Calculated properties

At the r2SCAN+D3(BJ) level, WVS3Se (P3m1, no. 156) (+1.5% biaxial strain in (0001), no Poisson relaxation) (remark: without LO-TO splitting) shows a highest zone-center phonon of 427 cm-1.

According to DFT (r2SCAN), ordered TiPtGe0.5Si0.5 (P-4m2, no. 115) (under biaxial strain of -2.4% in the (001) plane) has a volume of 16.9 Å³/atom.

According to hybrid DFT (HSE06), Cd2ZnSeTe2 (I-4m2) (+2.4% shear strain between [001] and [100]) has a mean distance to the nearest neighbour of 2.672 Å, a shortest distance from Te to its first shell of neighbours of 2.664 Å and a longest distance from Te to its first shell of neighbours of 2.825 Å.

According to r2SCAN+D3(BJ), CdZn5S4Se2 (P3m1, no. 156) (under +6.75% shear between [0001] and [11-20]) has a mean electronic relative permittivity of 5.798 and a long-wavelength refractive index (mean over directions) of 2.408.

At the AM05 level, Pt5Ge (C2/m) (remark: doubtful: it includes the strain energy of another functional's geometry) shows a formation energy of -0.15 eV/atom.

At the HISS level, ordered AgBiSe0.5Te1.5 (C2/m, no. 12) shows an electron effective mass of 0.11 m_e.

According to DFT (r2SCAN), InGa3NP2As (Pmm2) has a mean distance from Ga to its nearest neighbour of 2.089 Å.

According to HLE17, ordered W0.5Mo0.5SeS (P1, no. 1) (remark: doubtful) has an electron effective mass of 0.76 m_e.

According to DFT (PBEsol), MgYNiCu (F-43m, no. 216) has a lowest optical phonon at the zone centre (negative if imaginary) of 86.61 cm⁻¹, an electron-phonon coupling constant λ of 0.544 and an electrons' mean free path at 300 K of 4.837 nm.

According to r2SCAN+D3(BJ), BiSbSTe2 (Cm) (-1% uniaxial strain along [010]) (remark: without LO-TO splitting) has a highest zone-center phonon of 223 cm-1.

At the hybrid DFT (HSE06) level, ZnHfO3 (R3c, no. 161) shows a calculated smallest direct gap of 5.381 eV.

At the DFT (LDA) level, Ti2RuSi2 (Immm, no. 71) (under biaxial strain of +1.6% in the (001) plane) shows a volume of 14.5 Å³/atom.